1. H-covered Ru(0001) (θ = 1 ML, fcc sites), surface Ru atom (bonded to 2 H and 9 Ru, and to O of the adsorbate; level with the adsorbate-free surface's top heavy atom) beside reacted AlMe2(OiPr) (split into C4H10AlO (on Ru) and CH4 (with H from the slab, with no bond to the surface)), coverage 0.99 per nm²: RPBE ΔSCF on r2SCAN+rVV10 geometries (remark: its lab check passed, but had no case like this; other products may be lower) core-level Ru 3d5/2 binding energy (from the Fermi level, calibrated to one measured line) 279.97 eV, core-level Ru 3d5/2 binding-energy shift (relative to the substrate's own line) -0.02 eV